the third transition state in the aqueous cleavage of the Si-C bond of SiF3-CH2SiH3 (a cluster model of SiC or SiCO) by water (helped by ethylenediamine) (3 further explicit waters, etchant at 1 mol/L, associative path; at this point: Si-C breaks and H transfer) was studied in B3LYP-D4/C-PCM, where its Si-C bond distance (bond to the leaving group) equals 2.743 Å and its abs(ν_imag) equals 238 cm-1.